Calculated properties

Task: estimate the r2SCAN+rVV10 result for PaPdBi (space group F-43m, #216).
Answer: enthalpy of formation -0.4 eV per atom

Task: estimate the r2SCAN+rVV10 result for Cs2CaSiTe4 (space group Fddd, #70).
Answer: shear modulus 5.2 GPa and E-modulus 13.6 GPa

Task: estimate the rev-vdW-DF2 result for GaBS2 (space group P3m1, #156).
Answer: enthalpy of formation -0.3 eV per atom

Q: What does HSE06 give for Bi3O2SBr3 (space group P4mm, #99)?
A: The calculated bandgap energy is 1.3 eV.